DFT results

Compound; Space group; Theory; Result
Y4N3(0001); R-3m; r²SCAN; surface energy per unit area 1.29 J m⁻²
Y3PtO(0 0 1); Cmcm; r2SCAN+rVV10; work function 2.94 eV